crystal; symmetry; system; theory; remark; result
Ru; P6_3/mmc; (0001) cleavage through a layer of substitutional Te on Ru sites, 1 Te per 4 primitive in-plane unit cells (planar density 3.95 × 10¹⁴ cm⁻²), electrically neutral cell, fracture plane between layers initially 2.13 Å apart; r2SCAN+rVV10 on r2SCAN geometries; not checked against measurements; relaxed work of separation W_sep (both surfaces combined) 4.65 J/m²
GaAs; -; vacancy–Se complex (VAs–SeAs), overall spin moment 1 μB when the defect charge is +1, 0 μB when it is 0; r²SCAN; "one charge is never the lowest (negative U); such energies were too low in their lab check"; "classical (Franck-Condon) emission energy for radiative electron capture at charge +1 0.46 eV; vertical photoionisation energy for hole release from charge state +1 0.50 eV"
the reaction CH2CN* → CHCN* + H* on Co/Si-terminated CoSi2(110); -; -; RPBE//rev-vdW-DF2; -; energy barrier for the surface reaction from the adsorbed initial state 0.81 eV
amorphous InGaZnO4 with 6.9 OH per nm²; -; band of the symmetric C-H stretch of CH3 bonded to Ga (one mode per cell) at the reacting site after the step O-GaMe2* + H2O → O-GaMe(OH)* + CH4 (earlier: GaMe3 binds at O-H and loses Me as CH4), 1.2 nm² cell; rev-vdW-DF2; "not checked against measurements; one small patch, and a learned potential made the glass; the product may have lower forms"; per-cell infrared absorption intensity for light polarized normal to the surface 6.7 km/mol
chlorinated α-Al2O3(0001), with 5.1 terminal Cl and 5.1 bridging OH per nm²; -; reaction O-H* + Hf(NEtMe)4 → O-Hf(NEtMe)3* + HNEtMe (first ligand exchange), cell cross-section 1.37 nm² parallel to the surface; rev-vdW-DF2//r2SCAN+rVV10; "r2SCAN+rVV10 missed its lab check on barriers; other bonds change too; the path ends above the lowest product, and the step's own rise may be far lower"; energetic span of the reaction path, desorption included (largest rise from any state to a later one) 2.36 eV
polar orthorhombic (Pca21) ZrO2 with Nd on 6.25% of the cation sites and compensating vacancies on 1.56% of the O sites; -; (111) film at +2% biaxial strain, one quasi-random Zr30Nd2O63 cell, lowest unconstrained path found for polarization reversal in 32 formula units; PBEsol; "not checked against measurements; the saddle is unconfirmed; its saddle is one of uniform reversal"; ferroelectric switching barrier 22.7 meV per formula unit
the gas-phase dissociation MnCp(NH2) → MnCp + NH2; -; -; CCSD(T)//ωB97X-D3(BJ); not checked against measurements; ΔE_diss(0 K) 3.30 eV
reaction AlH3(N(CH3)3)* → AlH2(N(CH3)3)* + H* on Al-terminated Al3Ta(110) precovered with 5.7 I per nm²; -; 1.4 nm² of surface per periodic cell; harmonic transition-state theory on RPBE//rev-vdW-DF2; "the layer rearranges into a higher form than its reference, and a lower one may exist; any barrier to entering the layer is left out; may be too fast, as any rise to the separated fragments isn't counted"; log10 of the probability of reaction per impinging gas molecule at 300 °C, provided the layer does not block it -6.3
reaction Ir(cod)(Cp)* + O* → Ir(Cp)* + cyclo[CH(O)CH2CH2CHCHCH2CH2CH]* on Ir(211); -; cod: 1,5-cyclooctadiene; harmonic transition-state theory on r2SCAN+rVV10//rev-vdW-DF2; "the same calculation in rev-vdW-DF2 missed its lab check on barriers; an adsorbate's ring lies on the surface, and has nearly left its metal; the saddle is only one stage's, and another may be higher; the barrier may be far too high, as the path may not begin at the reactant's lowest pose; DFT didn't follow the whole path"; "log10(kf/s⁻¹) at 200 °C, per site at unit coverages -24.2; log10(kf/s⁻¹) at 300 °C, per site at unit coverages -17.9; log10(kf/s⁻¹) at 400 °C, per site at unit coverages -13.4"
(101) surface of α-cristobalite SiO2 with 4.9 Q³ silanols per nm²; -; reaction O-H* + Ti(C5Me5)(OMe)3 → O-Ti(OMe)3* + C5Me5H (first ligand exchange), calculated in a cell of 1.63 square nanometers; r2SCAN+rVV10; -; final-state Ti–O bond length (new bond) 1.83 Å
CH3C(C)NC adsorbed on Al/Co-terminated CoAl(110) precovered with 14.3 Al per nm²; -; 0.91 nm² cell; optB88-vdW//rev-vdW-DF2; the same calculation in rev-vdW-DF2 missed its lab check on clean surfaces; formation energy E_f with respect to gaseous CH4, NH3 and H2 5.06 eV
a-In-Ga-O (cation ratio In:Ga = 1:5); -; "Ga atom (bonded to 4 O; 3.86 Å from the defect) at interstitial H (charge -1; as H on metal; nearest metals Ga at 1.5 Å, In at 2.5 Å, Ga at 2.8 Å, Ga at 2.9 Å and Ga at 3.2 Å)"; LAK on r2SCAN geometries; "such values missed their lab check; a learned potential made the glass; usually not the lowest form at this charge"; C_Q(⁷¹Ga) -21.9 MHz
additional O atom in a-Ni60Nb40; -; in one cell, at the highest saddle of the easiest endless path, with nearby atoms Ni 1.96, Nb 2.00, Nb 2.06, Ni 2.10, Nb 2.43 Å away; r²SCAN; a learned potential made the glass; "QTAIM charge on O -1.22 e; approximate partial atomic volume of oxygen 6.2 Å³; maximum host-atom displacement (Nb atom) 0.47 Å"
hydroxylated m-HfO2(001) slab with 7.6 bridge-bonded OH per nm² of surface; -; "C atom (in C5HF6O2; bonded to O and 2 C; one of 2 alike) of reacted hexafluoroacetylacetone (enol) (split into C5HF6O2 (on Hf) and H (on O)), areal coverage of 0.95 per square nanometer"; r2SCAN on r2SCAN+rVV10 geometries; "other products may be lower; less sure, as electrons probably drifted into a level that the hole pulls down"; "net Bader charge of the core-ionized carbon atom, core-hole charge included -0.23 e; Bader electrons gained by the adsorbate upon core-hole creation (overestimates the charge transfer) 0.16"
the reaction Al(CH3CH(CH2)CH3)3Cl* → Al(CH3CH(CH2)CH3)2Cl* + CH3CH(CH2)CH3* on Al/Cu-terminated η2-CuAl(001) (axes b < c < a); -; -; r2SCAN+rVV10//rev-vdW-DF2; this method puts whole depositions too far uphill; energy of reaction with all species adsorbed separately -0.77 eV
NbSi2; P6222; Ta on Si's site; PBEsol on r2SCAN geometries; not checked against measurements; defect formation energy of dissolved Ta, chemical potentials fixed by bulk Ta and bulk Si 2.20 eV
a single Cu adatom on Au(111) under 1.5% of biaxial compression; -; -; transition-state theory on RPBE with r2SCAN+rVV10's prefactor; not checked against measurements; jump rate per path along the easiest diffusion direction at 25 °C 6.7e+10 s⁻¹
F-terminated m-ZrO2(-111) (18.0 F nm⁻²); -; "reaction Zr(NMe2)2* + 2 F* → Zr vacancy + ZrF2(NMe2)2(g) at a top Zr atom (originally bonded to 6 F; already out on the surface, 6.4 Å from its lattice site), with surface reconstruction, 1.33 nm² surface cell"; ωB97M-V//r2SCAN+rVV10; "not checked against measurements; includes a rearrangement of the surface; the surface has many rebuilt forms, and lower ones may exist; the surface is metastable, as it has a lower form"; desorption energy of the volatile etch product 3.23 eV
a-In-Zn-O (cation ratio In:Zn = 1:2); -; "Zn atom (bonded to 4 O; 2.63 Å from the defect) at interstitial H (charge -1; as a hydroxyl; nearest metals Zn at 2.2 Å, In at 2.5 Å, Zn at 2.5 Å, Zn at 2.6 Å and Zn at 2.7 Å)"; LAK on r2SCAN geometries; "such values missed their lab check; a learned potential made the glass; it may ionize in a larger cell; metals trap two of the electrons, and in HSE06 such forms are almost never as stable as charge +1; includes a lasting rearrangement of the glass"; nuclear quadrupole coupling constant C_Q of ⁶⁷Zn 22.8 MHz
rutile SnO2(110) hydroxylated to 4.7 terminal OH and 4.7 bridging OH per nm²; -; "O atom (in HOZn; bonded to H and Zn; accepting an H bond from O) of the adsorbed product of the step O-ZnEt* + H2O → O-Zn(OH)* + C2H6 (earlier: ZnEt2 binds at O-H and loses Et as C2H6), areal coverage of 0.78 per square nanometer"; HSE06 ΔSCF on r2SCAN+rVV10 geometries; "its lab check passed, but had no case like this; the product may have lower forms"; "O 1s core ionization energy (relative to the vacuum level of the surface with no adsorbate, calibrated using one experimental peak) 536.23 eV; O 1s chemical shift referenced to the substrate's own O 1s line 0.19 eV"
monoclinic ZrO2; -; F–F complex (F(i)–F(O)), charge +1, spin 1/2, on the O site with 3 Zr at a mean 2.09 Å, about C1 symmetry, nucleus: Zr with 7 O at 2.05 to 2.27 Å, 3.53 Å from the atom with the most spin; r2SCAN on HSE06 geometries; "the isotropic part is numerically unsure by about 3 MHz; the isotropic part lacks core polarization; in a test radical the isotropic part was over 25% off the all-electron value"; isotropic hyperfine parameter a for zirconium-91 1.82 MHz
amorphous Ga-Zn oxide (Ga:Zn = 2:1); -; "O atom (bonded to 3 Ga; 3.65 Å from the defect) at interstitial H (charge -1; as H on metal; nearest metals Ga at 1.7 Å, Zn at 1.8 Å, Ga at 2.2 Å, Zn at 3.0 Å and Ga at 3.1 Å)"; HSE06 on r2SCAN geometries; "such values missed their lab check; a learned potential made the glass; usually not the lowest form at this charge; the sign means little, as η is near 1"; ¹⁷O quadrupolar coupling constant C_Q 4.24 MHz
reactant complex of the gas-phase reaction Hf(CH3O)3Cp + Si(OH)3(Si(OH)3) → Hf(Si(OH)3)(CH3O)2Cp + Si(OH)3(OCH3); -; "singlet; second reactant: a molecular model of an oxygen vacancy, which is an Si-Si bond; surface modeled: silica"; ωB97X-D3(BJ); -; "r(Hf–O) of the scissile bond 2.28 Å; Mayer bond order for the hafnium–oxygen bond that undergoes cleavage in the reaction 0.33; internuclear distance R(Si-Si) of the bond that undergoes scission 2.29 Å; Mayer bond order of the silicon–silicon bond that breaks during the reaction 0.91; d(Hf–Si) for the bond formed by the reaction 3.50 Å; Hf-Si Mayer bond order (bond formed by the reaction) 0.00"
a-In-Ga-O (cation ratio In:Ga = 2:1); -; "Ga atom (with a share of the trapped electrons; neighbours O at 1.88, 1.94 and 1.95 Å; nearest metal In at 2.73 Å; 1.62 Å from the defect) at an O vacancy holding one H (charge -1; as H on metal; the missing O was bonded to 2 In and 1 Ga; nearest metals Ga at 1.6 Å, In at 1.9 Å, In at 2.4 Å, In at 3.1 Å and Ga at 3.1 Å)"; r²SCAN; "such values missed their lab check; a learned potential made the glass; metals trap two of the electrons, and in HSE06 such forms are almost never as stable as charge +1"; "C_Q(⁷¹Ga) -22.4 MHz; ηQ 0.18"